HCl/Si(111):F, with each top-layer Si bonded to a single F, coverage 0.87 per nm², intact by ωB97M-V//r2SCAN+rVV10 (remark: not checked against measurements; an idealized termination) → adsorption energy (negative if bound) -0.11 eV
(3-aminopropyl)triethoxysilane adsorbed on amorphous SiO2 with 4.1 Si-CH3 per nm², coverage 0.69 per nm², intact by RPBE-D3//r2SCAN+rVV10 (remark: not checked against measurements; one small patch, and a learned potential made the glass) → adsorption energy (negative if bound) -0.90 eV